Compound & Case & Method & Remark & C 1s binding energy (referenced to the vacuum level of the adsorbate-free surface, calibrated to one measured line) [eV] \\
\hline
HfO2(001) (monoclinic, hydroxylated, bridging OH at 7.6 nm⁻²) & C atom (in C11H24HfN3; bonded to 3 H and N; C-N 1.47 Å; one of 2 alike) of reacted HfCp(NMe2)3 (turned into C11H24HfN3 (with H from the slab, on Hf and O)), adsorption density 0.95 nm⁻² & r2SCAN ΔSCF on r2SCAN+rVV10 geometries & its lab check passed, but had no case like this; other products may be lower & 290.37 \\
α-cristobalite SiO2(101) with 2.4 OSiMe3 and 2.4 OH per nm² & C atom (in a molecule with no bond to the surface; bonded to 3 H and C; one of 3 alike) of intact adsorbed (3-aminopropyl)triethoxysilane, coverage 0.61 per nm² & HSE06 ΔSCF on r2SCAN+rVV10 geometries & its lab check passed, but had no case like this; one of several forms of this termination & 290.06 \\
hydroxyl-covered anatase TiO2(001) with a terminal OH density of 4.7 × 10¹⁴ cm⁻² & C atom (bonded to 2 H and 2 C) of intact adsorbed Si(nPr)(OMe)3, adsorption density 0.78 nm⁻² & r2SCAN ΔSCF on r2SCAN+rVV10 geometries & its lab check passed, but had no case like this; the real surface's full reconstruction is left out & 290.01 \\
amorphous Al2O3 with 7.2 F per nm² & C atom (bonded to 2 C and F; one of 2 alike) of intact adsorbed hexafluorobutadiene, coverage 0.90 per nm² & PBEsol ΔSCF on r2SCAN+rVV10 geometries & its lab check passed, but had no case like this; one small patch, and a learned potential made the glass; the surface is metastable, as it has a lower form & 294.24 \\